Computed values

1. Rh2MnAl in Fm-3m, (111) surface, ending in half a plane of Mn over Rh: DFT-r2SCAN tensile surface stress averaged over directions 2.4 N/m
2. (103)-oriented tetragonal BaGe₂Mg₂ surface in I4/mmm, Mg termination above Ge: DFT-r2SCAN tensile surface stress averaged over directions 1.0 N/m
3. (100)-oriented Pu2C3-type C₃Y₂ surface, a half layer of C termination above Y₂C: DFT-r2SCAN tensile surface stress averaged over directions -0.5 N/m
4. (010)-oriented orthorhombic In₅MgY₆ surface in Cmmm, Y₂In termination above In: DFT-r2SCAN tensile surface stress averaged over directions 1.2 N/m
5. (0001)-oriented rhombohedral Bi surface, Bi termination above Bi: r2SCAN+rVV10 tensile surface stress averaged over directions 1.0 N/m
6. ScCu4In in F-43m, (100) surface, ending in half a plane of Sc over 2 Cu: DFT-r2SCAN tensile surface stress averaged over directions 0.6 N/m
7. (010)-oriented orthorhombic BNbNi surface in Cmcm, Ni termination above Nb: DFT-r2SCAN tensile surface stress averaged over directions 2.9 N/m
8. CaCu4P2 in P42/mnm, (100) surface, ending in P over Cu: DFT-r2SCAN tensile surface stress averaged over directions 0.1 N/m
9. (101̄0)-oriented trigonal Mg₂NbRh₃ surface in P3̄m1, MgRh termination above NbRh: DFT-r2SCAN tensile surface stress averaged over directions 2.2 N/m
10. (100)-oriented orthorhombic Hg₂MgS₃ surface in Imm2, Hg2MgS3 termination above Hg2MgS3: r2SCAN+rVV10 tensile surface stress averaged over directions 0.2 N/m
11. (010)-oriented orthorhombic Ni₃Sn surface in Pmmn, a half layer of Ni termination above NiSn: DFT-r2SCAN tensile surface stress averaged over directions 1.1 N/m
12. (001)-oriented monoclinic AsF₄KO surface in P2₁/c, 2 F termination above KF: DFT-r2SCAN tensile surface stress averaged over directions 0.2 N/m